MgB2C2 (Pnnm), +1.8% shear strain between [010] and [001]
functional: TASK
calculated minimum direct band gap: 2.431 eV

ordered ZnS0.5Te0.5 (P3m1)
functional: PBE0-1/3
calculated minimum direct band gap: 2.504 eV

ZnTeO4 (P2/c), +1.2% biaxial strain in the (010) plane
functional: DD-PBE0+SOC
calculated minimum direct band gap: 3.635 eV

NaScSSe (P3m1)
functional: HSE
calculated minimum direct band gap: 3.362 eV

TlCdFBr2 (P21/m)
functional: HSE
calculated minimum direct band gap: 4.082 eV

Ir4Sb4TeSe3 (R3)
functional: HSE
calculated minimum direct band gap: 1.936 eV

Al3P2Sb (I-4m2), +1% uniaxial strain along [001]
functional: SCAN0
calculated minimum direct band gap: 2.716 eV

In2Al3AsSb4 (R3m)
functional: r²SCAN
calculated minimum direct band gap: 0.206 eV

zircon-type LuVO4 (I41/amd)
functional: DD-PBE0
calculated minimum direct band gap: 4.940 eV
experiment: band gap 3.8 eV (single crystal)

NiAs-type magnesium selenide
functional: HSE
calculated minimum direct band gap: 3.409 eV
experiment: MgSe (zinc blende, F-43m): band gap 4.05 eV (300 K)

CsRbSn2F6 (Pm), on the lattice of CsRbGe2F6
functional: GGA-PBEsol
calculated minimum direct band gap: 2.184 eV

CsRbH4N2 (Pm), +3% biaxial strain in the (001) plane
functional: DD-r²SCANH
calculated minimum direct band gap: 5.214 eV